First-principles data

We ran LAK on r2SCAN geometries on an O atom (bonded to 4 In; 3.82 Å from the defect) at interstitial H (charge -1; as a hydroxyl; nearest metals In at 2.6 Å, In at 2.7 Å, In at 2.7 Å, In at 2.9 Å and In at 3.5 Å) in amorphous In2O3 (remark: such values missed their lab check; a learned potential made the glass; it may ionize in a larger cell; metals trap two of the electrons, and in HSE06 such forms are almost never as stable as charge +1; includes a lasting rearrangement of the glass) and found that its ¹⁷O C_Q is 2.31 MHz. When wurtzite ZnO with 4.17% of the anions replaced by S (Zn<sub>48</sub>O<sub>46</sub>S<sub>2</sub> cell at zero stress, uniform ferroelectric switching through the h-BN-like structure) is calculated with LDA (remark: not checked against measurements), the energy barrier for polarization reversal is 145.0 meV per formula unit, the energy of the polarization-reversed state with respect to the starting state, for a fixed dopant arrangement is 0.0 meV per formula unit and the P<sub>s</sub> = ΔP/2 along the c axis is 87.0 μC/cm². We ran HSE06 on r2SCAN geometries on a Ga atom (bonded to 4 O at 1.83 to 1.90 Å) in In-Ga-Zn oxide (amorphous, 1:2:1 metal atomic ratio) (quenched sample no. 5, free of defects) (remark: such values missed their lab check; a learned potential made the glass) and found that its ⁷¹Ga NMR quadrupolar coupling parameter C_Q is 13.0 MHz. When Bi on Y's site in cubic Y2O3 (Ia-3) (charge -1, spin 1/2, on the Y site with 6 O at a mean 2.28 Å, about C3 symmetry, nucleus: O with 3 Y at 2.19 to 2.28 Å, 2.61 Å from the atom with the most spin, mean of 3 alike) is calculated with r2SCAN on HSE06 geometries (remark: this charge is never the stable one; in a test radical the isotropic part was over 25% off the all-electron value), the ¹⁷O A<sub>iso</sub> is -34.0 MHz and the axial component of the ¹⁷O hyperfine tensor, (A∥ − A<sub>iso</sub>)/2 is -5.67 MHz. When substitutional defect Fe_Zr in an unsupported 1T-ZrS<sub>2</sub> sheet one monolayer thick is calculated with dielectric-dependent range-separated hybrid r2SCAN (remark: one charge is never the lowest in HSE06 (negative U); such values missed their lab check), the (+1/0) CTL above the VBM is 0.85 eV, the (+1/0) CTL below the CBM is 2.01 eV, the ε(+1/0) vs. vacuum is -6.65 eV, the (0/-1) CTL above the VBM is 1.02 eV, the (0/-1) CTL below the CBM is 1.84 eV and the ε(0/-1) vs. vacuum is -6.49 eV. We ran HSE06 on r2SCAN+rVV10 geometries on calcium and tin co-doped AlN, hexagonal BN-like polymorph with planarity enforced, 16.7% and 16.7% of cation sites respectively (fully relaxed, single Al<sub>32</sub>Ca<sub>8</sub>Sn<sub>8</sub>N<sub>48</sub> SQS) (remark: not checked against measurements) and found that its ΔE relative to wurtzite is 251.1 meV per formula unit. We ran harmonic transition-state theory on RPBE//rev-vdW-DF2 on the reaction HfH(NH)* → HfH* + NH* on Hf/N-terminated HfN(100) and found that its log₁₀ of the forward rate constant k<sub>f</sub> (s⁻¹) at 200 °C is -12.9, its log₁₀ of the forward rate constant k<sub>f</sub> (s⁻¹) at 300 °C is -8.5, its log₁₀ of the forward rate constant k<sub>f</sub> (s⁻¹) at 400 °C is -5.3 and its log10 k<sub>b</sub> (s⁻¹ per site, unit coverages) at 300 °C is 9.0. We ran r2SCAN+rVV10 on rescaled rev-vdW-DF2 geometries on outward diffusion of F at the Si-terminated tetragonal MoSi2(112) surface (the most weakly bound atom of an adsorbed layer of 4.8 F atoms/nm² (4 per cell), with the others left on the surface, from its most stable site up to 2.15 Å deep to that on the surface) (remark: not checked against measurements; a host atom moved far off its site; the highest saddle may be that of a move along the surface; the saddle leads to a state with a displaced host atom) and found that its overall energy barrier without zero-point correction is 1.38 eV. When Ru_Nb at the 1/2⟨111⟩ edge dislocation in Nb (Im-3m) (b = 1/2⟨111⟩, line direction ⟨112⟩, slip plane (110), defect spacing of 8.0 Å along the line) is calculated with RPBE on PBEsol geometries (remark: the same calculation in r2SCAN missed its lab check in other metals), the defect–dislocation binding energy, positive for attraction is 0.13 eV. We ran LC-ωPBE-D3(BJ)/SMD//B3LYP-D4 on the Si(OH)<sub>3</sub>-NHSiH<sub>3</sub> + H2O reaction in aqueous solution (Si–N cleavage, silicon nitride cluster model) (no further explicit waters, etchant at 1 mol/L, direct path with no adduct) (remark: this method missed its lab check) and found that its ΔG of the reactant complex vs. separated reactants (25 °C) is 10.2 kJ mol⁻¹, its transition-state free energy relative to infinitely separated reactants at 25 °C (Si–O bond forms as Si–N bond breaks) is 131.6 kJ mol⁻¹ and its ΔG<sub>PC</sub> relative to isolated reactants (T = 25 °C) is -17.1 kJ mol⁻¹. We ran TASK on an S vacancy decorated with 2 F atoms in the interfacial region of amorphous HfO<sub>2</sub> on monolayer MoS<sub>2</sub> (1.5 Å from interface 1, on the MoS<sub>2</sub> monolayer side) (remark: one site in one model; one charge is only metastable; the defect moves or rebonds away from this site; includes a wider rearrangement of the stack; involves a charge at which the stack's own anions bond to each other; the same calculation in HSE06 missed its lab check) and found that its trap level E<sub>t</sub>(+2/0) measured from E<sub>V</sub> of the MoS<sub>2</sub> monolayer is -0.09 eV. We ran HSE06 on r2SCAN geometries on an O atom (bonded to 1 Ga and 2 Zn at 1.86 to 1.94 Å) in In-Ga-Zn oxide (amorphous, 2:1:2 metal atomic ratio) (quenched sample no. 5, free of defects) (remark: such values missed their lab check; a learned potential made the glass) and found that its ¹⁷O C_Q is 4.23 MHz. When an N atom (bonded to H and 2 Si) of gaseous disilazane (in the isolated-molecule limit) is calculated with all-electron r2SCAN ΔSCF on r2SCAN+rVV10 geometries, the shift in N 1s core ionisation energy relative to nitrogen attached to 3 H in NH<sub>3</sub> gas is -1.22 eV. When the (Y<sub>Zr</sub>–N<sub>O</sub>) defect complex in monoclinic ZrO<sub>2</sub> (P2<sub>1</sub>/c) (charge -1, spin 1/2, on the O site with 4 Zr at a mean 2.21 Å, about C1 symmetry, nucleus: Zr with 6 O at 2.07 to 2.25 Å and 1 N at 2.25 Å, 2.25 Å from the atom with the most spin) is calculated with HSE06 (remark: this charge is never the stable one; the sign means little, as η is near 1), the quadrupole interaction constant eQV_zz/h for zirconium-91 is -21.1 MHz and the nuclear quadrupole coupling asymmetry η is 0.90. We ran DD-r2SCAN on Ca on Al's site next to a vacancy of Al in wurtzite AlN (P63mc) (net spin 1 μB at charge +1 and 0 μB at charge 0) (remark: the same atoms are lower as another defect; such values missed their lab check) and found that its E<sub>em</sub>^vert (e⁻ capture, initial q = +1) is 3.82 eV, its E<sub>opt</sub> (vertical), electron photoionization to the conduction band from charge 0 is 5.49 eV, its vertical emission energy for radiative capture of a hole by the defect in charge state 0 is 1.15 eV and its vertical photoionisation energy for hole release from charge state +1 is 2.83 eV. When diamond (space group Fd-3m) doped with 3.12 at.% substitutional nitrogen on carbon sites (5.5×10²¹ atoms/cm³) (periodic dopant array, charge state q = 0, cell fixed to the undoped r2SCAN lattice, local symmetry 3m, no SOC) is calculated with HSE06 on r2SCAN geometries (remark: not checked against measurements; one dopant per cell can't show mixed charge states), the host-band free-carrier density normalised to the dopant density is 0.00. When the second transition state for cleavage of the Si-N bond in the silicon nitride cluster model SiF<sub>3</sub>-N(SiH<sub>3</sub>)<sub>2</sub> by aqueous HF<sub>2</sub>⁻ (2 further explicit waters, etchant at 1 mol/L, associative path; at this point: Si-F forms and H transfer) is calculated with B3LYP-D4/C-PCM, the Si–N distance to the leaving group is 1.777 angstrom, the magnitude of the imaginary frequency ν‡ is 154 cm⁻¹, the incipient Si–F bond length is 2.194 angstrom and the angle between the incoming and leaving groups at the reaction center is 179 degrees. We ran HSE06 on r2SCAN geometries on an O atom (bonded to 1 In and 2 Ga; 3.34 Å from the defect) at interstitial H (charge +1; as a hydroxyl; nearest metals Ga at 2.4 Å, Zn at 2.6 Å, Zn at 2.7 Å, In at 2.7 Å and Ga at 3.0 Å) in In-Ga-Zn oxide (amorphous, 2:1:3 metal atomic ratio) (remark: such values missed their lab check; a learned potential made the glass) and found that its ¹⁷O C_Q is 5.06 MHz. We ran RPBE//rev-vdW-DF2 on SiH3SiH2 adsorbed on Ru/Si-terminated CsCl-type RuSi(110) precovered with 6.2 CO per nm² (0.97 nm² cell) (remark: the same calculation in rev-vdW-DF2 missed its lab check on clean surfaces; a bond is so stretched that an adsorbate may be little more than its pieces; an adsorbed state may be short-lived) and found that its ΔΔE_ads vs. clean surface (positive = weaker binding) is 1.43 eV. We ran r2SCAN+rVV10 on a surface Si atom (bonded to Si and 4 Ti, and to Zr of the adsorbate; level with the adsorbate-free surface's top heavy atom; one of 2 alike) beside reacted ZrCp(NMe2)3 (split into C9H17N2Zr (on Si and Ti) and C2H6N (on Ti)) on clean C54 TiSi<sub>2</sub>(001) surface (surface coverage 0.64 nm⁻²) (remark: the thin slab distorts; the surface is metastable, as it has a lower form; other products may be lower) and found that its length of the Si–Si bond is 2.53 angstrom, its smallest bond length d(Si–Ti) is 2.60 angstrom, its Si-Ti bond length (max) is 2.89 angstrom and its Si–Zr bond length to the adsorbate is 2.87 angstrom. We ran DD-PBE0 on HSE06 geometries on the (S<sub>Si</sub>–Au<sub>Si</sub>) defect complex in Si (charge 0, spin 1/2, about Cs symmetry, nucleus: Si with 4 Si at 2.35 to 2.36 Å, 5.86 Å from the atom with the most spin, mean of 2 alike) and found that its spin density integrated over the atom's Voronoi cell is 0.015 electrons. We ran r2SCAN molecular dynamics on the recoil ejection of Si from the surface of amorphous SiO<sub>2</sub> with 4.1 nm⁻² Si-CH<sub>3</sub> (Si sitting 5.60 Å below the top atom, 4-fold coordinated to substrate O, one run after a 28.22 eV kick straight out along the normal, lateral cell area 1.45 nm², 0 K) (remark: a learned potential made the glass) and found that its E<sub>⊥</sub>(Si) at t = 3.97 fs is 24.08 eV, its E<sub>⊥</sub>(Si) at t = 8.38 fs is 18.95 eV, its E<sub>⊥</sub>(Si) at t = 12.32 fs is 16.86 eV, its E<sub>⊥</sub>(Si) at t = 17.44 fs is 13.07 eV, its E<sub>⊥</sub>(Si) at t = 23.29 fs is 10.01 eV and its E<sub>⊥</sub>(Si) at t = 30.13 fs is 6.95 eV. When wurtzite-structure CdSe (P6₃mc) with an In concentration of 1.1×10²¹ cm⁻³, i.e. 6.25% of the Cd replaced (periodic dopant array, charge state q = 0, cell fixed to the undoped r2SCAN+rVV10 lattice, no SOC) is calculated with HSE06 on r2SCAN geometries (remark: not checked against measurements), the doping-induced shift of the lowest level of the split conduction band edge is -0.341 eV, the spectral weight of the lowest level formed by splitting of the conduction band edge E<sub>c</sub> is 89 %, the doping-induced shift of the second-lowest level of the split conduction band edge is 0.837 eV and the spectral weight of the second-lowest level of the split conduction band edge is 10 %. When the short-circuited Ru(0001)/Pca2_1-HfO<sub>2</sub>(111)/Ru(0001) heterostructure (6 cation planes thick, hcp Ru strained to fit the film, abrupt single-domain model, polarization counted from cubic fluorite, with 1/2 O removed and 1/2 N added for each outermost cation at its top interface) is calculated with r2SCAN+rVV10 (remark: not checked against measurements; such voltages were far off in lab checks, mostly with the wrong sign), the built-in potential difference at zero D field (electron SBH, top minus bottom) is -0.21 V. When Ca-doped wurtzite ZnO with Ca on 25% of cation sites ((0001) film, +1% biaxial strain, Zn<sub>36</sub>Ca<sub>12</sub>O<sub>48</sub> SQS cell, homogeneous polarization switching via the h-BN-like structure) is calculated with PBEsol (remark: the same calculation in r2SCAN+rVV10 missed its lab check; real films switch at far lower fields), the E<sub>c</sub> (intrinsic, max. path slope, forward) is 17.0 MV/cm and the E<sub>c</sub>,int from the path's maximum slope, backward direction is 16.5 MV/cm. When aqueous-phase rupture of the Ti–N linkage in Ti(OH)<sub>3</sub>-NH<sub>2</sub>, a molecular model of surface-oxidised titanium nitride, by H<sub>2</sub>O<sub>2</sub> whose O–O bond stays unbroken (3 additional explicit water molecules, 1 M etchant, pathway in which the metal first binds the incoming group) is calculated with B3LYP-D4/C-PCM (remark: this method missed its lab check; the metal has fewer neighbors than in many solids, so may react far more easily than its film; the metal may hold too few waters; ωB97M-V's barriers on metals are below measured ones), the ΔG at 25 °C from the lower to the upper of the two points defining the ωB97M-V barrier is 49.6 kJ mol⁻¹. We ran r²SCAN on an In atom (bonded to 6 O; 3.94 Å from the defect) at interstitial H (charge -1; as a hydroxyl; nearest metals In at 2.3 Å, In at 2.4 Å, In at 2.7 Å, In at 2.9 Å and In at 2.9 Å) in amorphous In-Ga-O with In:Ga = 3:1 (remark: such values missed their lab check, which had only other elements; a learned potential made the glass; metals trap two of the electrons, and in HSE06 such forms are almost never as stable as charge +1) and found that its quadrupole coupling constant C_Q of ¹¹⁵In is -294 MHz and its asymmetry parameter of the nuclear quadrupole interaction is 0.35. When an In atom (bonded to 6 O; to 5 O without the defect; 2.85 Å from the defect) at interstitial H (charge +1; as a hydroxyl; nearest metals Zn at 2.3 Å, Zn at 2.5 Å, In at 2.6 Å, In at 2.8 Å and In at 2.8 Å) in In-Ga-Zn oxide (amorphous, 3:1:1 metal atomic ratio) is calculated with r²SCAN (remark: such values missed their lab check, which had only other elements; a learned potential made the glass; includes a lasting rearrangement of the glass), the quadrupole coupling constant C_Q of ¹¹⁵In is 235 MHz and the asymmetry parameter of the nuclear quadrupole interaction is 0.46. When the reaction SiF2I2* → SiFI2* + F* on Si/Ti-terminated Ti5Si3(0001) is calculated with RPBE//rev-vdW-DF2 (remark: not checked against measurements; the program warned about an electronic state; an adsorbate has partly split), the energy of reaction with all species adsorbed separately is -1.43 eV. When a freestanding (-111)-oriented monoclinic Hf<sub>0.5</sub>Zr<sub>0.5</sub>O<sub>2</sub> (P21/c) thin film with a thickness of 6 cation layers (Hf and Zr in alternate planes, bare, 2 In on Hf sites and 1 O vacancy per 44 Å² cell, dopants in the outermost cation layer) is calculated with PBEsol on r2SCAN+rVV10 geometries (remark: not checked against measurements), the solution energy per In, taking up bixbyite In<sub>2</sub>O<sub>3</sub> and giving off monoclinic HfO<sub>2</sub> is 0.103 eV per In and the doping-induced change in the vacuum level difference (dopant-side surface minus opposite surface) is -0.51 eV. We ran RPBE//rev-vdW-DF2 on the reaction HfCp2Cl2(g) + SiH4(g) → HfSi(s) + 2 CpH(g) + 2 HCl(g) (remark: this method missed its lab check, putting depositions too far uphill) and found that its ΔE<sub>elec</sub> of reaction is 2.96 eV, its Gibbs reaction energy at 200 °C, all gases at 1 bar each is 1.56 eV, its Gibbs reaction energy at 300 °C, all gases at 1 bar each is 1.27 eV and its Gibbs reaction energy at 400 °C, all gases at 1 bar each is 0.98 eV. We ran LAK with a full core hole on r2SCAN geometries on an O atom (neighbours Ga at 1.81 Å (which has 4 O), Zn at 2.00 Å (4 O), In at 2.08 Å (5 O); 2.46 Å from the defect) at an O vacancy (charge +2; the missing O was bonded to 1 In, 1 Ga and 1 Zn; nearest metals In at 2.2 Å, Ga at 2.5 Å, Zn at 2.7 Å, Zn at 2.7 Å and In at 3.5 Å) in amorphous In-Ga-Zn oxide (In:Ga:Zn = 3:2:1) (1 eV broadening, energy scale calibrated to ZnO's measured peak) (remark: not checked against measurements; a learned potential made the glass) and found that its O K-edge absorption cross section at the 1st of 2 peaks is 0.80 Mb and its cross section at the 2nd of 2 maxima in the O K-edge NEXAFS is 0.71 Mb.